- thermal ALD of NiSi on Ni/Si-terminated NiSi(010) (axes b < a < c) from Ni(acac)2, then SiH4, doses: 10 Pa for 2 s then 100 Pa for 10 s, with 5 s purges, acac: acetylacetonate: a mean-field microkinetic model on r²SCAN+rVV10//rev-vdW-DF2 (worse than guessing on published processes) (remark: this model missed its lab check; the precursor already loosens a ligand as it lands; the model has no sink for the precursor's carbon, so any that stays limits growth; saturation is unsure, as dense layers rebuild the surface; no growth of NiSi, with solid SiO2 favoured; that may be false, as this functional puts deposition too far uphill) net Ni atom uptake per ALD cycle at 100 °C 0.00 atoms/nm², net Si atom uptake per ALD cycle at 100 °C 0.00 atoms/nm², net Ni atom uptake per ALD cycle at 200 °C 0.00 atoms/nm², net Si atom uptake per ALD cycle at 200 °C 0.00 atoms/nm², net Ni atom uptake per ALD cycle at 400 °C 0.00 atoms/nm², net Si atom uptake per ALD cycle at 400 °C 0.00 atoms/nm²
- thermal Ni(tmeda)Cl2/HCOOH ALD process for Ni on Ni(111), doses: 10 Pa for 2 s then 100 Pa for 10 s, with 5 s purges, tmeda: tetramethylethylenediamine: a mean-field microkinetic model on r²SCAN+rVV10//rev-vdW-DF2 (worse than guessing on published processes) (remark: this model missed its lab check; the model has no sink for the precursor's carbon, so any that stays limits growth; the precursor may be bound too weakly, as this method favours another spin; no growth of Ni, with solid C favoured; that may be false, as this functional puts deposition too far uphill) net Ni atom uptake per ALD cycle at 100 °C 0.00 atoms/nm²